Simulation summary

Within r²SCAN+rVV10, a film of Au(111) on aluminium diboride-type ScB2(10−11) is found to have a reversible work per unit area to separate the interface into two free surfaces of 2.61 J/m², a Wad (capped at 2γ_metal) of 2.45 J/m² and a vertical distance across the interface of 2.11 angstrom.
the CdS(10-10) [P63mc]/LaSb5O12(10-11) [R-3m] interface was studied in r²SCAN+rVV10, where its work per unit area to separate the interface into two free surfaces equals 0.64 J/m², its minimum interfacial distance equals 1.64 angstrom and its interface dipole Δ equals -0.21 eV.